Calculated properties

DD-r²SCANH with spin-orbit coupling run on orthorhombic AuLi5O4 in Fddd finished: lowest direct band-to-band transition energy minus band gap in DD-r2SCANH = 0.01 eV
r²SCAN+rVV10 run on NbBrF8 in C2 finished: formation energy = -2.4 eV atom⁻¹
PBE run on tetragonal F6MoRb2 in I4/mmm finished: formation energy = -2.7 eV atom⁻¹
r²SCAN run on orthorhombic As2CeCoRu in Cmme finished: mass density = 8.57 g cm⁻³, E_compound − E_competing phases = 74 meV/atom, cohesive energy of the solid = 4.91 eV atom⁻¹, Fermi-level density of states = 0.53 per eV per atom
HSE06 run on Ag5BiSe4 in P2/c finished: theoretical minimum direct band gap = 1.18 eV
r²SCAN run on orthorhombic CaF5Li3 in Cmcm finished: mass density = 2.88 g cm⁻³, E_compound − E_competing phases = 41 meV/atom, cohesive energy of the solid = 4.73 eV atom⁻¹
PBE run on tetragonal B2ReV in I41md finished: shear modulus = 209 GPa, Young's modulus = 517 GPa
r²SCAN+rVV10 run on NaNi2S3 in R-3m finished: V/N = 18 A^3/atom
r²SCAN run on hexagonal F4La in P-6 finished: V/N = 14 A^3/atom
r²SCAN run on SiBPO6 in P212121 finished: V/N = 11 A^3/atom
PBE run on PbSO4 in I41/a finished: V/N = 14 A^3/atom
r²SCAN run on orthorhombic PbY in Cmcm finished: formation energy = -0.7 eV atom⁻¹
the learned potential PET-OMATPES, at its own relaxed structure and not DFT's run on La2YNiO6 in Cmc21 finished: MLIP-relaxed volume = 14.81 A^3/atom, MLIP formation energy (MLIP-relaxed structures) = -3.058 eV atom⁻¹, ML-potential decomposition energy (negative if stable, all structures relaxed with the same potential) = 86 meV/atom
r²SCAN run on tetragonal B2BeFe2 in P4/mbm finished: formation energy = -0.3 eV atom⁻¹
r²SCAN run on ZnGaO(PO4) in C2/m finished: net spin moment = 0.0 Bohr magnetons per atom
r²SCAN run on Ba2FeTaO6 in Fm-3m finished: theoretical minimum direct band gap = 1.87 eV
HSE06 run on monoclinic AsBrCdHg in P2/m finished: theoretical bandgap = 1.7 eV
r²SCAN run on orthorhombic Fe3GeN4 in Pmn21 finished: net spin moment = 0.0 Bohr magnetons per atom
r²SCAN+rVV10 run on cubic Cl6KV in F-43m finished: V/N = 27 A^3/atom
r²SCAN run on quaternary Heusler CoFeMnSi finished: compression modulus = 238 GPa
PBE run on HfTa2V6 in I41/amd finished: V/N = 15 A^3/atom
r²SCAN with independent particles and HSE06's gap, at long wavelengths run on NaMgP in Pnma, gap: HSE06, wavelength: 400, thickness: 500 finished: n(0) (IPA) = 2.62, Δn(ω→0) in the IPA = 0.044
PBE run on monoclinic Cu2K2Se8Zr3 in C2/m finished: net spin moment = 0.0 Bohr magnetons per atom
r²SCAN run on YZnAl in P63/mmc finished: mass density = 4.86 g cm⁻³, E_compound − E_competing phases = 6 meV/atom, cohesive energy of the solid = 3.57 eV atom⁻¹, Fermi-level density of states = 0.57 per eV per atom
r²SCAN run on monoclinic BeO2Sr in C2/c, treated as non-magnetic finished: compression modulus = 119 GPa
r²SCAN run on tetragonal Co2Lu2Sn in P4/mbm finished: formation energy = -0.3 eV atom⁻¹
HSE06 run on tetragonal Ba3Cl2InO5Tl in I4mm finished: theoretical bandgap = 0.8 eV
r²SCAN run on orthorhombic vanadium diiodide (VI2) in Pnma finished: net spin moment = 1.0 Bohr magnetons per atom
r²SCAN+D4 run on stibnite-type BiSbSe3 finished: net spin moment = 0.0 Bohr magnetons per atom
r²SCAN run on hexagonal BCaNi4 in P6/mmm finished: mass density = 6.48 g cm⁻³, cohesive energy of the solid = 4.76 eV atom⁻¹, Fermi-level density of states = 0.519 per eV per atom
PBE run on monoclinic Cu2LaO4 in C2/c finished: formation energy = -1.6 eV atom⁻¹
r²SCAN run on NaHfTaWO8 in I-4 finished: V/N = 11 A^3/atom